| compound | symmetry | theory | result |
|---|---|---|---|
| Ag4TeS5 | P-1 | r2SCAN+rVV10 | shear modulus 13 GPa; Young's modulus 34 GPa |
| TeO2 | P212121 | G0W0@r2SCAN | calculated excess of the least direct gap over the band gap by G0W0, before the exciton 0.12 eV |